In experiments on Nb6C5 (phase not stated), the superconducting temperature is 8.3 K (NbC0.83 with ordered carbon vacancies).
Q: What does isotropic Eliashberg theory in r2SCAN give for monoclinic Nb6C5 in C2/m?
A: The Tc (iso. Eliashberg, r2SCAN) is 3.4 K.

As measured, Pt (Fm-3m) has a superconducting temperature of 0.0019 K (only powdered Pt superconducts).
Q: What does isotropic Eliashberg theory in r2SCAN give for Pt in Fm-3m?
A: The Tc (iso. Eliashberg, r2SCAN) is 1.7 K.

Task: estimate the isotropic Eliashberg theory in r2SCAN result for orthorhombic Ir-Cu-Al compound IrCuAl₂ in Cmme.
Answer: Tc (iso. Eliashberg, r2SCAN) 0.0 K

Q: What does isotropic Eliashberg theory in r2SCAN give for ThGeS in I4/mmm?
A: The Tc (iso. Eliashberg, r2SCAN) is 3.6 K.

Q: What does isotropic Eliashberg theory in r2SCAN give for orthorhombic Ca-Pd-Au compound Ca₇Pd₂Au₂ in Imm2?
A: The Tc (iso. Eliashberg, r2SCAN) is 0.0 K.

Task: estimate the isotropic Eliashberg theory in r2SCAN result for TaW in Fd-3m.
Answer: Tc (iso. Eliashberg, r2SCAN) 0.3 K

Task: estimate the isotropic Eliashberg theory in r2SCAN result for cubic scandium titanium nitride (ScTi₃N₄) in Pm3̄m.
Answer: Tc (iso. Eliashberg, r2SCAN) 7.5 K

Q: What does isotropic Eliashberg theory in r2SCAN give for monoclinic Sc₆GeS₃ in C2/m?
A: The Tc (iso. Eliashberg, r2SCAN) is 0.0 K.

Q: What does isotropic Eliashberg theory in r2SCAN give for tetragonal In₂AsS in P4/mmm?
A: The Tc (iso. Eliashberg, r2SCAN) is 0.8 K.

As measured, HfN (Fm-3m) has a superconducting temperature of 6.92 K (rocksalt).
Q: What does isotropic Eliashberg theory in r2SCAN give for B1 HfN?
A: The Tc (iso. Eliashberg, r2SCAN) is 13.1 K.

Task: estimate the isotropic Eliashberg theory in r2SCAN result for orthorhombic Zr₃GeN in Cmcm.
Answer: Tc (iso. Eliashberg, r2SCAN) 0.2 K

Task: estimate the isotropic Eliashberg theory in r2SCAN result for Lu2Ir3Si5 in Ibam.
Answer: Tc (iso. Eliashberg, r2SCAN) 1.7 K

Q: What does isotropic Eliashberg theory in r2SCAN give for orthorhombic thulium palladium germanide (Tm₄Pd₃Ge) in Pmm2?
A: The Tc (iso. Eliashberg, r2SCAN) is 0.5 K.

Q: What does isotropic Eliashberg theory in r2SCAN give for orthorhombic Y₃As₂Se in Immm?
A: The Tc (iso. Eliashberg, r2SCAN) is 0.0 K.

Q: What does isotropic Eliashberg theory in r2SCAN give for orthorhombic Ti₄SiC₂ in Cmcm?
A: The Tc (iso. Eliashberg, r2SCAN) is 0.0 K.

Task: estimate the isotropic Eliashberg theory in r2SCAN result for tetragonal yttrium thorium arsenide (YThAs₂) in I4₁/amd.
Answer: Tc (iso. Eliashberg, r2SCAN) 0.0 K